First-principles data

| Crystal | Space group | Case | Functional | Remark | ΔE_sub [eV] |
|---|---|---|---|---|---|
| B6P5As | Cm | Si_P (site 4 of 5), 1 in 15 | GGA-PBEsol | doubtful | 1.62 |
| CoAg | R-3m | Mg_Ag, 1 in 16 | MACE-MPA-0 (machine-learned potential) | - | -0.94 |
| Ge2SSe3 | P3m1 | P substituting for Se (site 1 of 3), 1 in 12 | PBE+D3(BJ) | - | 1.25 |
| copper monoxide | P42/mmc | Cl_O, 1 in 16 | SevenNet-l3i5 (machine-learned potential) | - | 1.24 |